Relaxed structures from a DFT study of SiCl3 adsorbed on Si/Ti-terminated Ti5Si3(0001)

They can include metastable forms and reference structures, such as a clean host or a free molecule. Learned potentials proposed many of the starting structures, and made any amorphous part.

A slab (Cl3Si37Ti54, net moment 2 μB), relaxed in rev-vdW-DF2 with the first 48 atoms held:
94
Lattice="12.894 0 0 -6.447 11.1665 0 0 0 22.5" pbc="T T F"
Si 6.447 0.807 6
Si 2.525 1.458 6
Si 10.369 1.458 6
Ti 0 1.858 6
Ti 4.838 2.793 6
Ti 8.056 2.793 6
Si 0 4.529 6
Si 3.922 5.18 6
Si 8.972 5.18 6
Ti 6.447 5.58 6
Ti -1.609 6.515 6
Ti 1.609 6.515 6
Si 6.447 8.251 6
Si -2.525 8.902 6
Si 2.525 8.902 6
Ti 0 9.303 6
Ti -4.838 10.237 6
Ti 4.838 10.237 6
Ti 4.298 0 7.276
Ti 8.596 0 7.276
Ti -2.149 3.722 7.276
Ti 2.149 3.722 7.276
Ti -4.298 7.444 7.276
Ti 4.298 7.444 7.276
Ti 1.609 0.929 8.552
Ti 11.285 0.929 8.552
Ti 6.447 1.864 8.552
Si 3.922 2.264 8.552
Si 8.972 2.264 8.552
Si 0 2.915 8.552
Ti 4.838 4.651 8.552
Ti 8.056 4.651 8.552
Ti 0 5.586 8.552
Si -2.525 5.987 8.552
Si 2.525 5.987 8.552
Si 6.447 6.637 8.552
Ti -1.609 8.373 8.552
Ti 1.609 8.373 8.552
Ti 6.447 9.308 8.552
Si -3.922 9.709 8.552
Si 3.922 9.709 8.552
Si 0 10.36 8.552
Ti 4.298 0 9.829
Ti 8.596 0 9.829
Ti -2.149 3.722 9.829
Ti 2.149 3.722 9.829
Ti -4.298 7.444 9.829
Ti 4.298 7.444 9.829
Ti -1.578 6.533 11.043
Ti 1.579 6.533 11.043
Ti 0 9.267 11.043
Si 6.447 0.758 11.119
Si 2.549 1.471 11.077
Si 10.345 1.472 11.078
Ti 0 1.82 11.072
Ti 4.865 2.809 11.087
Ti 8.029 2.809 11.086
Si 0 4.496 11.123
Si 3.88 5.205 11.119
Si 9.014 5.204 11.119
Ti 6.447 5.549 11.087
Si 6.447 8.224 11.077
Si -2.554 8.919 11.125
Si 2.554 8.918 11.124
Ti -4.871 10.257 11.07
Ti 4.871 10.257 11.071
Ti 4.269 0.014 12.534
Ti 8.626 0.011 12.534
Ti 2.145 3.689 12.534
Ti 10.75 3.691 12.533
Ti 4.325 7.464 12.533
Ti 8.569 7.463 12.534
Ti 1.632 0.941 13.463
Ti 11.263 0.942 13.464
Ti 6.448 1.868 13.478
Ti 4.841 4.65 13.478
Ti 8.053 4.649 13.478
Ti 6.448 9.283 13.463
Ti 0 5.545 13.572
Si -2.525 5.987 13.563
Si 2.526 5.986 13.561
Ti -1.645 8.394 13.572
Ti 1.646 8.395 13.573
Si 0 10.361 13.562
Si 3.958 2.285 13.7
Si 8.937 2.285 13.697
Si 0 2.853 13.667
Si 6.447 6.596 13.7
Si -3.974 9.739 13.664
Si 3.977 9.74 13.666
Si 0 7.444 15.324
Cl 0.004 5.498 16.235
Cl -1.688 8.415 16.235
Cl 1.684 8.421 16.235

A slab (Cl3Si37Ti54, net moment 2 μB), relaxed in rev-vdW-DF2 with the first 48 atoms held:
94
Lattice="12.894 0 0 -6.447 11.1665 0 0 0 22.5" pbc="T T F"
Si 6.447 0.807 6
Si 2.525 1.458 6
Si 10.369 1.458 6
Ti 0 1.858 6
Ti 4.838 2.793 6
Ti 8.056 2.793 6
Si 0 4.529 6
Si 3.922 5.18 6
Si 8.972 5.18 6
Ti 6.447 5.58 6
Ti -1.609 6.515 6
Ti 1.609 6.515 6
Si 6.447 8.251 6
Si -2.525 8.902 6
Si 2.525 8.902 6
Ti 0 9.303 6
Ti -4.838 10.237 6
Ti 4.838 10.237 6
Ti 4.298 0 7.276
Ti 8.596 0 7.276
Ti -2.149 3.722 7.276
Ti 2.149 3.722 7.276
Ti -4.298 7.444 7.276
Ti 4.298 7.444 7.276
Ti 1.609 0.929 8.552
Ti 11.285 0.929 8.552
Ti 6.447 1.864 8.552
Si 3.922 2.264 8.552
Si 8.972 2.264 8.552
Si 0 2.915 8.552
Ti 4.838 4.651 8.552
Ti 8.056 4.651 8.552
Ti 0 5.586 8.552
Si -2.525 5.987 8.552
Si 2.525 5.987 8.552
Si 6.447 6.637 8.552
Ti -1.609 8.373 8.552
Ti 1.609 8.373 8.552
Ti 6.447 9.308 8.552
Si -3.922 9.709 8.552
Si 3.922 9.709 8.552
Si 0 10.36 8.552
Ti 4.298 0 9.829
Ti 8.596 0 9.829
Ti -2.149 3.722 9.829
Ti 2.149 3.722 9.829
Ti -4.298 7.444 9.829
Ti 4.298 7.444 9.829
Ti 6.451 5.53 11.03
Ti -1.568 6.544 11.03
Ti -4.884 10.26 11.029
Si 6.453 0.776 11.089
Si 2.553 1.476 11.087
Si 10.34 1.468 11.089
Ti 0 1.835 11.07
Ti 4.858 2.804 11.071
Ti 8.03 2.812 11.098
Si 0.002 4.495 11.086
Si 3.891 5.195 11.086
Ti 1.589 6.527 11.069
Si 2.547 8.922 11.088
Ti -0.004 9.27 11.097
Ti 4.867 10.25 11.097
Si 9.015 5.199 11.164
Si 6.442 8.204 11.164
Si -2.564 8.931 11.164
Ti 4.332 0.029 12.526
Ti 8.597 0 12.548
Ti 2.149 3.721 12.532
Ti 10.753 3.678 12.526
Ti -4.298 7.444 12.517
Ti 4.256 7.461 12.526
Ti 1.563 0.939 13.444
Ti 4.848 4.609 13.444
Ti 0.032 5.617 13.442
Ti 11.299 0.935 13.47
Ti 6.435 1.869 13.472
Si -2.436 5.979 13.472
Si 6.396 6.563 13.471
Ti 1.611 8.359 13.47
Si -3.959 9.789 13.47
Si 3.93 2.272 13.669
Si 8.933 2.279 13.688
Si 0.002 2.907 13.669
Ti 8.122 4.688 13.687
Si 2.516 5.989 13.667
Ti -1.675 8.411 13.686
Ti 6.448 9.235 13.686
Si 3.955 9.735 13.688
Si 0.007 10.319 13.687
Si -4.298 7.444 14.921
Cl 8.375 5.521 16.1
Cl -2.522 8.215 16.099
Cl 7.04 8.598 16.099
